bixbyite indium oxide, fluorine-magnesium pair (F_O–Mg_In), charge +1, spin 1/2, on the In site with 6 O at a mean 2.18 Å, about C1 symmetry, nucleus: F with 1 Mg at 2.14 Å and 3 In at 2.23 to 2.42 Å, part of the defect, 3.02 Å from the atom with the most spin by HSE06 (remark: in a test radical the isotropic part was over 25% off the all-electron value) => smallest-magnitude ¹⁹F HFC tensor principal component 6.79 MHz, principal value of A(¹⁹F) with the second-largest magnitude -9.09 MHz, largest-magnitude ¹⁹F HFC tensor principal component -9.21 MHz, core-polarisation correction to a_iso(¹⁹F) -2.09 MHz
Na single atom on suspended monolayer h-BN with a single V_N defect, adatom arriving from the upper side, at its relaxed position by r²SCAN+rVV10 => net atomic charge of Na from Bader analysis 0.83 e, Na magnetic moment (Hirshfeld) 0.00 μ_B, total spin moment of the cell 0 μ_B, shortest Na–B distance d_min 2.70 Å
monoclinic zirconia (No. 14), carbon-carbon pair (C_O–C_O), charge +4, at a 3-fold site of O, C1 symmetry, local vibrational mode: the highest of 3, shared by the defect's C and C by r²SCAN (remark: its lab check passed, but had no case like this) => harmonic vibrational frequency 1549 cm-1, harmonic frequency with both ¹²C atoms of the defect replaced by ¹³C 1489 cm-1
CH2CCH2 adsorbed on Cu(111) by r²SCAN+rVV10//rev-vdW-DF2 (remark: the same calculation in rev-vdW-DF2 missed its lab check) => ΔE_ads (negative for stable adsorption) -1.00 eV, energy of formation from CH4(g) and H2(g) 4.20 eV
solid Ti(C11H19NSi)Cl2 (C11H19NSi has SMILES CC(C)(C)[N-][Si](C)(C)c1ccc[cH-]1), molecular crystal, space group P-1, 2 formula units per primitive cell, an ordered model of a disordered crystal by PBE0-D4//rev-vdW-DF2 (remark: the same calculation in rev-vdW-DF2 missed its lab check on differences between like compounds) => static sublimation energy without vibrational contributions 96.9 kJ mol⁻¹, latent heat of sublimation at 298 K, estimated by subtracting 2RT from the static energy 91.9 kJ mol⁻¹, D4 dispersion contribution to the static sublimation energy 95.3 kJ mol⁻¹
N,N'-dimethylacetamidinate (Me-amd) adlayer on Al/Co-terminated CoAl(110), 0.91 nm² cell, Me-amd: N,N'-dimethylacetamidinate by RPBE//rev-vdW-DF2 (remark: not checked against measurements) => coverage-dependent average formation energy per adsorbate, θ = 1.1 nm⁻², relative to CH4, NH3 and H2 in the gas phase 4.90 eV, coverage-dependent average formation energy per adsorbate, θ = 2.2 nm⁻², relative to CH4, NH3 and H2 in the gas phase 5.03 eV, coverage-dependent average formation energy per adsorbate, θ = 3.3 nm⁻², relative to CH4, NH3 and H2 in the gas phase 5.56 eV, coverage-dependent average formation energy per adsorbate, θ = 4.4 nm⁻², relative to CH4, NH3 and H2 in the gas phase 6.61 eV
free pair of neutral argon and lead atoms, lowest electronic state found, relative to the separated-atom limit by scalar-relativistic MP2 (remark: not checked against measurements) => energy relative to the separated atoms at R = 0.9 Å 277.0 eV
β-Si3N4(0001) slab terminated by 6.0 NH2 and 6.0 NH per square nanometer of surface, intact adsorbed TaCl5, θ = 0.67 nm⁻² by r²SCAN on r²SCAN+rVV10 geometries (remark: a bond of the surface opens) => E_vac(with adsorbate) − E_vac(without adsorbate) 2.13 eV